Calculations on tetragonal YZrN₂ (P4/mmm) with r²SCAN yield a phonon contribution to the basal-plane electrical resistivity at 300 K of 19.55 μΩ·cm, a c-axis ρe-ph at 300 K of 17.38 μΩ·cm, an electron-phonon mass enhancement parameter λ of 0.580 and an electronic MFP λe (T = 300 K) of 6.833 nm. With r²SCAN, we obtain for Sc4CS3 (I4/mmm) a phonon contribution to the basal-plane electrical resistivity at 300 K of 31.46 μΩ·cm, a c-axis ρe-ph at 300 K of 46.82 μΩ·cm, an electron-phonon mass enhancement parameter λ of 0.526 and an electronic MFP λe (T = 300 K) of 4.841 nm. With GGA-PBEsol, we obtain for tetragonal TaNbAu (P4/nmm) (on the lattice of TaNbPd) a phonon contribution to the basal-plane electrical resistivity at 300 K of 17.11 μΩ·cm, a c-axis ρe-ph at 300 K of 21.28 μΩ·cm, an electron-phonon mass enhancement parameter λ of 0.464 and an electronic MFP λe (T = 300 K) of 6.787 nm. With GGA-PBEsol, we obtain for tetragonal SrPt₂SiAl (I-4m2) (on the lattice of SrPt2GaAl) a phonon contribution to the basal-plane electrical resistivity at 300 K of 14.25 μΩ·cm, a c-axis ρe-ph at 300 K of 54.92 μΩ·cm, an electron-phonon mass enhancement parameter λ of 0.517 and an electronic MFP λe (T = 300 K) of 6.447 nm. Calculations on tetragonal Mg₃VRh₄ (P4/mmm) with r²SCAN yield a phonon contribution to the basal-plane electrical resistivity at 300 K of 10.39 μΩ·cm, a c-axis ρe-ph at 300 K of 6.359 μΩ·cm, an electron-phonon mass enhancement parameter λ of 0.143 and an electronic MFP λe (T = 300 K) of 21.17 nm. Calculations on tetragonal Hf₂NbSi (P4/mmm) (on the lattice of Hf2NbGa) with GGA-PBEsol yield a phonon contribution to the basal-plane electrical resistivity at 300 K of 28.85 μΩ·cm, a c-axis ρe-ph at 300 K of 60.79 μΩ·cm, an electron-phonon mass enhancement parameter λ of 0.701 and an electronic MFP λe (T = 300 K) of 3.900 nm. Calculations on tetragonal Ti₄Al (I4/m) with r²SCAN (remark: doubtful) yield a phonon contribution to the basal-plane electrical resistivity at 300 K of 102.9 μΩ·cm, a c-axis ρe-ph at 300 K of 146.3 μΩ·cm, an electron-phonon mass enhancement parameter λ of 0.796 and an electronic MFP λe (T = 300 K) of 1.274 nm. With r²SCAN, we obtain for hexagonal V₄GaSiN₂ (P-6m2) (remark: doubtful) a phonon contribution to the basal-plane electrical resistivity at 300 K of 51.97 μΩ·cm, a c-axis ρe-ph at 300 K of 353.1 μΩ·cm, an electron-phonon mass enhancement parameter λ of 1.113 and an electronic MFP λe (T = 300 K) of 1.313 nm. Calculations on HfTiCN (R3m) with GGA-PBEsol yield a phonon contribution to the basal-plane electrical resistivity at 300 K of 13.66 μΩ·cm, a c-axis ρe-ph at 300 K of 12.44 μΩ·cm, an electron-phonon mass enhancement parameter λ of 0.455 and an electronic MFP λe (T = 300 K) of 7.555 nm. Calculations on hexagonal Y₃IrNi₂Al₃ (P-62m) with r²SCAN yield a phonon contribution to the basal-plane electrical resistivity at 300 K of 90.57 μΩ·cm, a c-axis ρe-ph at 300 K of 30.26 μΩ·cm, an electron-phonon mass enhancement parameter λ of 0.579 and an electronic MFP λe (T = 300 K) of 3.065 nm. With r²SCAN, we obtain for tetragonal V₂Al₃ (P4/m) (on the lattice of Ti2Al3) a phonon contribution to the basal-plane electrical resistivity at 300 K of 62.76 μΩ·cm, a c-axis ρe-ph at 300 K of 43.44 μΩ·cm, an electron-phonon mass enhancement parameter λ of 0.530 and an electronic MFP λe (T = 300 K) of 3.075 nm. With r²SCAN, we obtain for hexagonal SrPdSb (P-6m2) a phonon contribution to the basal-plane electrical resistivity at 300 K of 15.35 μΩ·cm, a c-axis ρe-ph at 300 K of 80.78 μΩ·cm, an electron-phonon mass enhancement parameter λ of 0.431 and an electronic MFP λe (T = 300 K) of 7.897 nm.